Computed values

[r2SCAN+rVV10] isolated Ti adatom on a 1T-ZrS2 monolayer (remark: this method missed its lab check on metal adatoms; may depend on the cell and k-mesh): adatom binding energy relative to the free atom (negative = bound) = -4.648 eV
[HSE06 + one-dimensional multiphonon theory] wurtzite GaN (P63mc), Mg on Ga's site next to a vacancy of N, net spin 0 μB at charge +2 and 1 μB at charge +1 (remark: one charge is never the lowest (negative U); from an extrapolated curve; other routes probably dominate; such values missed their lab check badly, and real capture can be far faster): electron capture cross section by direct multiphonon emission at 300 K for the defect in charge state +2 = 3.3e-18 cm², electron capture cross section by direct multiphonon emission at 150 K for the defect in charge state +2 = 1.5e-19 cm², electron capture cross section by direct multiphonon emission at 450 K for the defect in charge state +2 = 3.8e-17 cm², electron trapping coefficient at 300 K via direct multiphonon emission, trap charge state +2 prior to capture = 8.7e-11 cm³/s, activation energy of the electron capture cross-section near 300 K, charge state +2 = 0.15 eV
[binary-encounter-Bethe (BEB) theory on G0W0 levels//ωB97X-D3(BJ)] gaseous SnBrI3, name: bromotriiodotin (remark: this method missed its lab check): σ_max (total electron-impact ionization) = 24.3 Å²
[r2SCAN meta-GGA] tungsten at the Σ13 (431) symmetric tilt boundary about the [-111] axis in fcc copper, areal solute density 1.02 atoms/nm² (remark: this method missed its lab check): energy change on moving the solute from its most stable bulk Cu site to the most stable segregation site (negative if bound) = -0.47 eV
[DD-PBE0 on HSE06 geometries] InGaZnO4 (P2/m), W on In's site next to Zn on Ga's site, Ga and Zn ordered in rows, charge +1, spin 1/2, on the In site with 6 O at a mean 2.19 Å, about C1 symmetry, nucleus: Zn with 4 O at 1.96 to 2.04 Å, 3.61 Å from the atom with the most spin (remark: the isotropic part lacks core polarization): isotropic hyperfine coupling constant of ⁶⁷Zn = 5.16 MHz, ⁶⁷Zn dipolar hyperfine coupling T (A∥ = a_iso + 2T) = 0.29 MHz
[r2SCAN-D4//ωB97X-D3(BJ)] reactant complex of the gas-phase reaction Ru(C2H5)Cp(CO)2 + Si(CH3)(OSiH3)3 → Ru(C2H5)(CH3)(CO)2 + Si(OSiH3)3(cyclo[CHCHCHCHCH]), singlet; second reactant: a molecular model of a methyl; surface modeled: a low-k organosilicate (remark: not checked against measurements): enthalpy at 298 K with respect to the infinitely separated reactants = -23.0 kJ mol⁻¹
[HSE06 hybrid DFT] alpha-quartz SiO2, (Hf_Si–Hf_Si) defect complex, charge +1, spin 1/2, about C1 symmetry, nucleus: O with 1 Si at 1.62 Å and 1 Hf at 1.93 Å, 2.47 Å from the atom with the most spin: spin-up minus spin-down p occupation in the atom's PAW sphere = 0.064 electrons
[B2GP-PLYP-D3(BJ)//ωB97X-D3(BJ)] Cr(OAc)2 + rearranged OAc⁺ + 2e⁻ channel in the electron ionization of gas-phase Cr(OAc)3 (remark: not checked against measurements): reaction threshold energy from thermochemistry at 0 K = 11.07 eV
[G0W0@ωB97X-D3(BJ)//ωB97X-D3(BJ)] gaseous IrCl4, name: iridium tetrachloride (remark: not checked against measurements): binding energy of occupied level 1, counted from the highest, with levels of like energy grouped = 10.9 eV, binding energy of occupied level 2, counted from the highest, with levels of like energy grouped = 11.0 eV, binding energy of occupied level 3, counted from the highest, with levels of like energy grouped = 11.1 eV, binding energy of occupied level 4, counted from the highest, with levels of like energy grouped = 11.3 eV, binding energy of occupied level 5, counted from the highest, with levels of like energy grouped = 11.6 eV, binding energy of occupied level 6, counted from the highest, with levels of like energy grouped = 12.0 eV
[ωB97M-V/C-PCM//B3LYP-D4] breaking of the Sn-O bond in a cluster model of SnO2, Sn(OH)3-OSn(OH)3, on reaction with HF in the aqueous phase, with 4 extra explicit water molecules and 1 M etchant, route where the new group first attaches to the metal (remark: this method missed its lab check; includes the metal's uptake of water; the metal may hold too few waters; forms with a further bridge, which can be much lower, were left out): Gibbs energy ΔG of the post-reactive complex relative to the reactants at infinite separation (25 °C) = -120.7 kJ mol⁻¹
[rev-vdW-DF2//r2SCAN+rVV10] Br/InP(110) with 4.1 Br atoms nm⁻² adsorbed on the originally clean surface, removal of one surface atom as PBr3(g), simulation cell with a 1.47 nm² cross-section parallel to the surface (remark: not checked against measurements; a rebuilt layer, which a real surface needn't reach; an upper bound): E_rem, lowest value among the sites found, any ligands sourced from the surface = 5.35 eV
[RPBE//rev-vdW-DF2] reaction Rh(CH2CHCHCH2)(Cp)* → Rh(cyclo[CCHCHCHCH])(CH2CHCHCH2)* + H* on Rh(211) precovered with 1.7 (Cp) per nm², 1.78 nm² of surface per periodic cell (remark: the layer rearranges into a higher form than its reference, and a lower one may exist; the search may have missed a lower arrangement of the layer; the reactant is unbound in this method, so this means little): activation energy from the adsorbed reactant = 0.57 eV
[r2SCAN meta-GGA] Ru (Fm-3m), in compression along [111], other stresses relaxed (remark: past the first instability in r2SCAN): compressive true stress σ_true at 16% compressive strain = 94.6 GPa
[ωB97M-V/SMD//B3LYP-D4] third intermediate in the aqueous oxidation of the Ge-Si bond of GeH2F-SiH3 (a cluster model of SiGe) by HO2⁻, 3 further explicit waters, etchant at 1 mol/L, multistep oxidation; at this point: with the bond broken and nothing in its place: central Ge atomic charge (IAO) = 0.12 e, IAO atomic charge on the departing Si atom = 1.01 e
[r2SCAN meta-GGA] an O vacancy with added H and Cl near the interface of nitrided SiO2 on the polar faces of 4H-SiC, 0.9 Å into the amorphous SiO2 from interface 1, the Si face, (0001), of 4H-SiC against nitrided SiO2 (remark: one site in one model; not checked against measurements): passivation reaction energy (negative if exothermic) exchanging atoms with H2 molecules and Cl2 molecules (Fermi level at mid-gap of 4H-SiC) = -2.68 eV, passivation reaction energy (negative if exothermic) from HCl (Fermi level at mid-gap of 4H-SiC) = -1.71 eV
[r2SCAN molecular dynamics] initially bare W(110), then modified (added O: 7.1 per nm²), recoil ejection of W from the surface, kick along the outward normal to the W atom, which has 10 W-W and 2 W-O bonds to the surface and lies 1.15 Å below the highest atom, 0.85 nm² cell at 0 K, one trajectory after a recoil of 14.09 eV: pull-back force on W at 14.88 fs = 5.34 eV/Å, pull-back force on W at 28.01 fs = 3.09 eV/Å, pull-back force on W at 45.08 fs = 2.85 eV/Å, pull-back force on W at 63.06 fs = 3.64 eV/Å, pull-back force on W at 81.06 fs = 4.00 eV/Å, pull-back force on W at 105.05 fs = 4.03 eV/Å
[binary-encounter-Bethe (BEB) theory on G0W0 levels//ωB97X-D3(BJ)] gaseous MoCl3(PMe3), name: trichloro(trimethylphosphine)molybdenum (remark: not checked against measurements; a ground state's spin is unsure): σ_max (total electron-impact ionization) = 29.9 Å², electron impact energy at maximum σ_ion = 68 eV
[r2SCAN meta-GGA] H grain boundary diffusion along the Σ9 (221)[1-10] symmetric tilt boundary in fcc Ir (remark: this method missed its lab check): E(substitutional H) − E(most stable H state there) = 1.19 eV, interstitial H energy relative to the most stable H site there = 0.00 eV
[r2SCAN ΔSCF on HSE06 geometries] amorphous HfO2 on an amorphous In3GaZn2O8 substrate, Ga atom (bonded to 5 O at 1.88 to 2.05 Å; 3.1 Å from the defect's centre; 3.5 Å into the amorphous In3GaZn2O8 from the interface) at an O vacancy with added 2 H (charge +4; 2.1 Å into the amorphous In3GaZn2O8 from the interface) in a stack (remark: atoms' shifts narrowly missed their lab check; one small model of the interface; includes a wider rearrangement of the stack; the passivant doesn't stay bonded at the defect): Ga 2p core-level shift relative to the same atom in the defect-free structure = 0.70 eV
[RPBE] cubic NiSi2 (Fm-3m), CaF2-type, under uniaxial tensile stress along [110] (remark: the same calculation in r2SCAN missed its lab check; in r2SCAN an instability sets in before the peak): ideal tensile strength (first maximum of the true stress) = 18.4 GPa
[rev-vdW-DF2//r2SCAN+rVV10] α-AlF3(11-20) slab, reaction Al* + 3 F* + 3 SiI4(g) → Al vacancy + AlI3(g) + 3 SiFI3(g) at a top Al atom (originally bonded to 5 F), simulation cell with a 1.39 nm² cross-section parallel to the surface (remark: r2SCAN+rVV10 missed its lab check on which materials etch): overall reaction energy per atom removed = 3.03 eV
[rev-vdW-DF2] the reaction SiH2Br* → SiHBr* + H* on Sc/Si-terminated ScSi(010) (axes c < a < b) (remark: the saddle has no imaginary mode on a rigid slab): Si-H separation at the saddle point for the dissociating bond = 1.89 Å, net atomic Bader charges summed over the adsorbate in the transition state = -1.32 e, zero-point energy correction to the forward activation energy = -0.06 eV
[r2SCAN meta-GGA] indium zinc oxide (amorphous, 5 In per 1 Zn), O atom (bonded to 3 In and 1 Zn; 2.80 Å from the defect) at an O vacancy (charge 0; the missing O was bonded to 2 In and 1 Zn; nearest metals Zn at 1.7 Å, In at 2.1 Å, In at 2.5 Å, Zn at 2.7 Å and In at 3.0 Å) (remark: not checked against measurements; a learned potential made the glass; it may ionize in a larger cell; with the core hole its sign may differ): initial-state O 1s binding energy relative to the average for oxygen in the defect-free film = 0.09 eV, initial-state chemical shift of the O 1s XPS binding energy from the same atom's defect-free value = 0.05 eV
[PW6B95-D3(BJ)//ωB97X-D3(BJ)] gas-phase reaction Ga(C2H5)2(NH2) + NH3 → Ga(C2H5)(NH2)2 + C2H6 (remark: the same calculation in ωB97M-V missed its lab check on activation energies): activation enthalpy at 298 K relative to the separated reactants on the singlet surface = 90.9 kJ mol⁻¹